Calculated properties

The reaction Ru(tmm)(CO)3 → Ru(tmm)(CO)2* + CO (Ru(tmm)(CO)3 = tricarbonyl(trimethylenemethane)ruthenium) on a-TiO2 (4.1 OH/nm²) (simulation cell cross-section 1.46 nm²) was studied in optB88-vdW//r2SCAN+rVV10 (remark: r2SCAN+rVV10 missed its lab check on barriers; a lower path may exist; one patch of a glass that a learned potential made), where its activation barrier (from the adsorbed state) equals 1.71 eV and its transition-state energy (relative to the separated reactants) equals 0.72 eV.
The reaction [C2H5O]* + Mo(PhEt)2 → [C2H5O]Mo(PhEt)* + PhEt (Mo(PhEt)2 = bis(ethylbenzene)molybdenum) at a full inhibitor layer of ethanol (bound by EtOH + OH* → C2H5O* + H2O; 5.4 per nm²) on a-Al2O3 (7.2 OH/nm²) (lateral cell area 1.11 nm², under 10 Pa of gas) was studied in transition-state theory on rev-vdW-DF2//r2SCAN+rVV10 (remark: not checked against measurements; an unconfirmed saddle; one patch of a glass that a learned potential made; the slab has a lower form; with estimated vibrations), where its log10 of the reaction probability per collision (250 °C) equals -28.7.
Within r²SCAN, Mg and Hf co-doped wurtzite GaN (16.7% and 16.7% of cation sites, respectively) (film orientation (0001), -2% biaxial strain, Ga32Mg8Hf8N48 simulation cell, one quasi-random structure) (remark: not checked against measurements) is found to have a longitudinal sound speed along c at open circuit of 6.87 km/s.
Within CCSD(T)//ωB97X-D3(BJ), gaseous HfH(NMe2) (name: (dimethylamido)hydridohafnium) (remark: not checked against measurements; the spin-orbit correction may lower a closed shell slightly too much) is found to have a vertical ionization energy of 6.65 eV, an adiabatic ionization energy of 6.46 eV, a vertical electron affinity of 0.06 eV and an adiabatic electron affinity of 0.16 eV.
Within ωB97M-V//ωB97X-D3(BJ), the gas-phase dissociation MoO2Cl(OtBu)⁻ → MoOCl(OtBu)⁻ + O (remark: not checked against measurements; far from the other functionals) is found to have a dissociation energy at 0 K of 6.49 eV.
The point defect B_Ga in wurtzite gallium nitride (space group #186) (charge +1, spin 1/2, about C3v symmetry, nucleus: Ga with 4 N at 1.95 Å, 2.96 Å from the atom with the most spin) was studied in DD-PBE0 on HSE06 geometries (remark: the isotropic part lacks core polarization), where its isotropic ⁶⁹Ga hyperfine coupling a equals -5.14 MHz and its axial ⁶⁹Ga hyperfine coupling b (A∥ = a + 2b) equals 0.33 MHz.
Within scalar-relativistic PBE0, a pair of neutral He and B atoms in vacuum (lowest-energy state found, with respect to the isolated atoms) (remark: not checked against measurements) is found to have an interaction energy (0.25 Å apart) of 216.8 eV, an interaction energy (0.3 Å apart) of 152.9 eV, an interaction energy (0.35 Å apart) of 109.7 eV, an interaction energy (0.4 Å apart) of 79.55 eV, an interaction energy (0.45 Å apart) of 58.16 eV and an interaction energy (0.5 Å apart) of 42.84 eV.
Within RPBE on r2SCAN+rVV10 geometries, one Cr atom on a free-standing pristine PtS2 monolayer with the octahedral 1T structure (remark: not checked against measurements; a trap on the path costs more to leave; assumes that the spin changes freely) is found to have a barrier to pass through the sheet from where it lands of 1.36 eV.
An N atom (in C7H12HfNO; bonded to 2 C and Hf, and to Zr of the surface) of the adsorbed product of the step O-Hf(C5H5)(NMe2)2* + H2O → O-Hf(C5H5)(NMe2)(OH)* + HNMe2 (earlier: HfCp(NMe2)3 binds at O-H and loses NMe2 as HNMe2) on hydroxylated monoclinic ZrO2(-111) surface (4.5 bridging OH/nm²) (coverage 0.75 × 10¹⁴ cm⁻²) was studied in PBEsol ΔSCF on r2SCAN+rVV10 geometries (remark: its lab check passed, but had no case like this; the product may have lower forms), where its core-level N 1s binding energy (from the vacuum level of the adsorbate-free surface, calibrated to one measured line) equals 403.07 eV.
Within rev-vdW-DF2, the step from cyclo[CH2CHCHCHCHCHCHCH]* and O* (initial state) to cyclo[CHCHCHCHCHCHCHCH]* and OH* (final state) on the Cu(111) facet is found to have a C-H distance in the transition state (breaking bond) of 1.28 Å, a H-O distance in the transition state (forming bond) of 1.36 Å, a magnitude of the transition state's imaginary frequency (rigid slab) of 991 cm-1, a net Bader charge on the adsorbate in the transition state of -1.16 e and a zero-point correction to the forward barrier of -0.13 eV.
Within ωB97X-D3(BJ), gaseous MoCpCl(CO)3⁻ (doublet, anion of: tricarbonylchloro(cyclopentadienyl)molybdenum) is found to have a largest C-Mo-Cl angle of 148 degrees, a smallest C-Mo-Cp angle of 111 degrees, a largest C-Mo-Cp angle of 131 degrees and a Cl-Mo-Cp angle of 101 degrees.
Within ωB97M-V//ωB97X-D3(BJ), gaseous HfF(NMe2)2⁺ (cation of: bis(dimethylamido)fluorohafnium) is found to have a ground-state spin multiplicity of 1.
The reaction Si-H* + SiCl4 → Si-SiCl3* + HCl on H/Si(100)-(2×1) at one H per dimer atom (lateral cell area 1.18 nm², under 10 Pa of gas) was studied in transition-state theory on ωB97M-V//r2SCAN+rVV10 (remark: r2SCAN+rVV10 missed its lab check on sticking probabilities; an upper limit; other bonds change too; with estimated vibrations), where its log10 of the net rate per site in s⁻¹, ignoring competing reactions (150 °C) equals -21.3, its log10 of the net rate per site in s⁻¹, ignoring competing reactions (250 °C) equals -17.2, its log10 of the net rate per site in s⁻¹, ignoring competing reactions (350 °C) equals -14.4 and its log10 of the net rate per site in s⁻¹, ignoring competing reactions (450 °C) equals -12.3.
Within r2SCAN+rVV10, hydroxylated monoclinic HfO2(-111), with 2.3 terminal OH and 2.3 bridging OH per nm², after replacing 4.6 OH per nm² by Cl (1.31 nm² cell) is found to have a mean Bader charge (added Cl bonded to 2 Hf) of -0.69 e and a mean Cl-Hf bond length (added Cl bonded to 2 Hf) of 2.642 Å.
the gas-phase dissociation nHexNH2 → NH2CH2CH2CH2CH2 + C2H5 (parent molecule: hexylamine) was studied in B2GP-PLYP-D3(BJ)//ωB97X-D3(BJ) (remark: not checked against measurements), where its bond dissociation energy at 0 K equals 3.63 eV.
Within harmonic transition-state theory on RPBE//rev-vdW-DF2, the reaction TaH3(Cp)* → TaH3* + (Cp)* on Si-terminated TaSi2(10-12) (remark: the surface itself rearranges; a much lower path may exist; DFT didn't follow the whole path) is found to have a log10 of the forward rate constant in s⁻¹ (200 °C) of -15.4, a log10 of the forward rate constant in s⁻¹ (300 °C) of -10.5, a log10 of the forward rate constant in s⁻¹ (400 °C) of -7.0 and a log10 of the backward rate constant in s⁻¹ (300 °C, per site at unit coverages) of 1.6.